First-principles data

According to Boltzmann equation in r2SCAN+rVV10, with Mg's mass set to 200.6, MgHgTe2 (space group R3m, rhombohedral) (temperature: 300, mass of: Mg, mass: 200.6) has a share of the lattice thermal conductivity that is tunnelling between modes at 300 K by the Boltzmann equation in r2SCAN, with one element's mass changed of 4.00 %, a share of the heat-carrying phonons' scattering that is by four-phonon collisions at 300 K by the Boltzmann equation in r2SCAN, with one element's mass changed of 46.0 %, a free path beyond which half of the heat is carried at 300 K by the Boltzmann equation in r2SCAN, with one element's mass changed of 23.8 nm, a lattice thermal conductivity along a at 300 K by the Boltzmann equation in r2SCAN, with one element's mass changed of 1.52 W/(m K), a lattice thermal conductivity along b at 300 K by the Boltzmann equation in r2SCAN, with one element's mass changed of 1.52 W/(m K) and a lattice thermal conductivity along c at 300 K by the Boltzmann equation in r2SCAN, with one element's mass changed of 1.45 W/(m K).
In experiments on KAlO2 (Pbca), the formation enthalpy is -1141 kJ/mol, or -2.956 eV/atom (298 K). According to r2SCAN meta-GGA, cubic potassium aluminate has a formation energy of -2.75 eV per atom.
According to r2SCAN+rVV10, AgMg2InSe4 (space group Pmn21) (temperature: 300) has a lattice thermal conductivity in its best direction at 300 K by the Boltzmann equation in r2SCAN of 1.94 W/(m K), a mean lattice thermal conductivity with one isotope of each element at 300 K by the Boltzmann equation in r2SCAN of 1.74 W/(m K), a share of the heat-carrying phonons' scattering that is by four-phonon collisions at 300 K by the Boltzmann equation in r2SCAN of 26.0 %, a free path beyond which half of the heat is carried at 300 K by the Boltzmann equation in r2SCAN of 55.2 nm, a lattice thermal conductivity along a at 300 K by the Boltzmann equation in r2SCAN of 1.75 W/(m K) and a lattice thermal conductivity along b at 300 K by the Boltzmann equation in r2SCAN of 1.48 W/(m K).
According to r2SCAN meta-GGA, KPb4Se5 (space group I4/m, tetragonal) has a net magnetic moment of 0.00 μB per atom.